Computed values

formula, symmetry, functional, result
rhombohedral Mg4PdAg2In, #166, r2SCAN, 11 component of the elastic stiffness tensor in Voigt notation 126 GPa; 12 component of the elastic stiffness tensor in Voigt notation 52.4 GPa; 13 component of the elastic stiffness tensor in Voigt notation 33.2 GPa; 33 component of the elastic stiffness tensor in Voigt notation 132 GPa; 44 component of the elastic stiffness tensor in Voigt notation 26.2 GPa; 14 component of the elastic stiffness tensor in Voigt notation -20.9 GPa
CuCd2GaS4, Cm, r2SCAN, 46 component of the elastic stiffness tensor in Voigt notation -2.0 GPa
orthorhombic SrZn(CN2)2, #63, r2SCAN, 11 component of the elastic stiffness tensor in Voigt notation 127 GPa; 12 component of the elastic stiffness tensor in Voigt notation 78.5 GPa; 13 component of the elastic stiffness tensor in Voigt notation 32.2 GPa; 22 component of the elastic stiffness tensor in Voigt notation 235 GPa; 23 component of the elastic stiffness tensor in Voigt notation 51.5 GPa; 33 component of the elastic stiffness tensor in Voigt notation 74.9 GPa
tetragonal Sc3Pd4Al, #139, r2SCAN, 11 component of the elastic stiffness tensor in Voigt notation 184 GPa; 12 component of the elastic stiffness tensor in Voigt notation 92.9 GPa; 13 component of the elastic stiffness tensor in Voigt notation 111 GPa; 33 component of the elastic stiffness tensor in Voigt notation 169 GPa; 44 component of the elastic stiffness tensor in Voigt notation 39.4 GPa; 66 component of the elastic stiffness tensor in Voigt notation 26.6 GPa
BaFe(PO4)2, C2/m, r²SCAN+U, 11 component of the elastic stiffness tensor in Voigt notation 83.5 GPa; 12 component of the elastic stiffness tensor in Voigt notation 42.8 GPa; 13 component of the elastic stiffness tensor in Voigt notation 24.7 GPa; 22 component of the elastic stiffness tensor in Voigt notation 182 GPa; 23 component of the elastic stiffness tensor in Voigt notation 53.0 GPa; 33 component of the elastic stiffness tensor in Voigt notation 119 GPa
orthorhombic Pd2CuSn, #51, r2SCAN, 44 component of the elastic stiffness tensor in Voigt notation 44.6 GPa; 55 component of the elastic stiffness tensor in Voigt notation 44.9 GPa; 66 component of the elastic stiffness tensor in Voigt notation 59.0 GPa
tetragonal NaLi3GeO4, #88, r2SCAN, 11 component of the elastic stiffness tensor in Voigt notation 104 GPa; 12 component of the elastic stiffness tensor in Voigt notation 65.1 GPa; 13 component of the elastic stiffness tensor in Voigt notation 33.0 GPa; 33 component of the elastic stiffness tensor in Voigt notation 117 GPa; 44 component of the elastic stiffness tensor in Voigt notation 31.9 GPa; 66 component of the elastic stiffness tensor in Voigt notation 53.6 GPa
monoclinic KBPO4F, #9, r2SCAN, 46 component of the elastic stiffness tensor in Voigt notation -0.3 GPa
monoclinic Mn2PtSe6, #12, r²SCAN+rVV10, 46 component of the elastic stiffness tensor in Voigt notation 17.6 GPa
C12H8Cl2N2, P21/c, r²SCAN+rVV10, 46 component of the elastic stiffness tensor in Voigt notation 2.0 GPa
monoclinic Rb2FeI4, #4, r²SCAN+U+rVV10, 46 component of the elastic stiffness tensor in Voigt notation -1.2 GPa
CuZnSb, F-43m, r2SCAN, 11 component of the elastic stiffness tensor in Voigt notation 112 GPa; 12 component of the elastic stiffness tensor in Voigt notation 74.7 GPa; 44 component of the elastic stiffness tensor in Voigt notation 37.3 GPa
tetragonal MgIn2GeN4, #121, r2SCAN, 11 component of the elastic stiffness tensor in Voigt notation 211 GPa; 12 component of the elastic stiffness tensor in Voigt notation 113 GPa; 13 component of the elastic stiffness tensor in Voigt notation 127 GPa; 33 component of the elastic stiffness tensor in Voigt notation 186 GPa; 44 component of the elastic stiffness tensor in Voigt notation 107 GPa; 66 component of the elastic stiffness tensor in Voigt notation 95.1 GPa
monoclinic Ag2ZnSnTe3S, #8, r²SCAN+rVV10, 44 component of the elastic stiffness tensor in Voigt notation 18.1 GPa; 55 component of the elastic stiffness tensor in Voigt notation 22.0 GPa; 66 component of the elastic stiffness tensor in Voigt notation 7.9 GPa; 15 component of the elastic stiffness tensor in Voigt notation 0.0 GPa; 25 component of the elastic stiffness tensor in Voigt notation -0.1 GPa; 35 component of the elastic stiffness tensor in Voigt notation 0.1 GPa
triclinic Na2PbP2O7, #2, r2SCAN, 44 component of the elastic stiffness tensor in Voigt notation 26.1 GPa; 55 component of the elastic stiffness tensor in Voigt notation 27.9 GPa; 66 component of the elastic stiffness tensor in Voigt notation 23.1 GPa; 14 component of the elastic stiffness tensor in Voigt notation 7.0 GPa; 15 component of the elastic stiffness tensor in Voigt notation 5.3 GPa; 16 component of the elastic stiffness tensor in Voigt notation 4.1 GPa
phenanthrene (C14H10), -, r²SCAN+rVV10, 46 component of the elastic stiffness tensor in Voigt notation -1.3 GPa
VRh6Ir, P4/mmm, r2SCAN, 11 component of the elastic stiffness tensor in Voigt notation 534 GPa; 12 component of the elastic stiffness tensor in Voigt notation 132 GPa; 13 component of the elastic stiffness tensor in Voigt notation 211 GPa; 33 component of the elastic stiffness tensor in Voigt notation 451 GPa; 44 component of the elastic stiffness tensor in Voigt notation 197 GPa; 66 component of the elastic stiffness tensor in Voigt notation 124 GPa
monoclinic Ca2LaYS4, #10, r2SCAN, 11 component of the elastic stiffness tensor in Voigt notation 134 GPa; 12 component of the elastic stiffness tensor in Voigt notation 38.4 GPa; 13 component of the elastic stiffness tensor in Voigt notation 52.4 GPa; 22 component of the elastic stiffness tensor in Voigt notation 133 GPa; 23 component of the elastic stiffness tensor in Voigt notation 52.0 GPa; 33 component of the elastic stiffness tensor in Voigt notation 118 GPa
triclinic SrSbF7, #2, r2SCAN, 24 component of the elastic stiffness tensor in Voigt notation 2.9 GPa; 25 component of the elastic stiffness tensor in Voigt notation 1.4 GPa; 26 component of the elastic stiffness tensor in Voigt notation 4.0 GPa; 34 component of the elastic stiffness tensor in Voigt notation -1.2 GPa; 35 component of the elastic stiffness tensor in Voigt notation -7.0 GPa; 36 component of the elastic stiffness tensor in Voigt notation 1.3 GPa
monoclinic BaZrGe2O7, #5, r2SCAN, 11 component of the elastic stiffness tensor in Voigt notation 239 GPa; 12 component of the elastic stiffness tensor in Voigt notation 65.1 GPa; 13 component of the elastic stiffness tensor in Voigt notation 87.5 GPa; 22 component of the elastic stiffness tensor in Voigt notation 132 GPa; 23 component of the elastic stiffness tensor in Voigt notation 102 GPa; 33 component of the elastic stiffness tensor in Voigt notation 178 GPa
tetragonal CoNiZn2, #139, r2SCAN, 11 component of the elastic stiffness tensor in Voigt notation 230 GPa; 12 component of the elastic stiffness tensor in Voigt notation 95.2 GPa; 13 component of the elastic stiffness tensor in Voigt notation 142 GPa; 33 component of the elastic stiffness tensor in Voigt notation 163 GPa; 44 component of the elastic stiffness tensor in Voigt notation 119 GPa; 66 component of the elastic stiffness tensor in Voigt notation 66.1 GPa
monoclinic Mg5Ag2Ga2, #12, r2SCAN, 11 component of the elastic stiffness tensor in Voigt notation 95.3 GPa; 12 component of the elastic stiffness tensor in Voigt notation 38.9 GPa; 13 component of the elastic stiffness tensor in Voigt notation 36.9 GPa; 22 component of the elastic stiffness tensor in Voigt notation 92.5 GPa; 23 component of the elastic stiffness tensor in Voigt notation 39.0 GPa; 33 component of the elastic stiffness tensor in Voigt notation 88.0 GPa
orthorhombic HfNbAs, #62, r2SCAN, 11 component of the elastic stiffness tensor in Voigt notation 288 GPa; 12 component of the elastic stiffness tensor in Voigt notation 148 GPa; 13 component of the elastic stiffness tensor in Voigt notation 83.4 GPa; 22 component of the elastic stiffness tensor in Voigt notation 252 GPa; 23 component of the elastic stiffness tensor in Voigt notation 115 GPa; 33 component of the elastic stiffness tensor in Voigt notation 314 GPa
monoclinic Sc8P4S3, #12, r2SCAN, 11 component of the elastic stiffness tensor in Voigt notation 216 GPa; 12 component of the elastic stiffness tensor in Voigt notation 33.9 GPa; 13 component of the elastic stiffness tensor in Voigt notation 35.6 GPa; 22 component of the elastic stiffness tensor in Voigt notation 211 GPa; 23 component of the elastic stiffness tensor in Voigt notation 37.1 GPa; 33 component of the elastic stiffness tensor in Voigt notation 209 GPa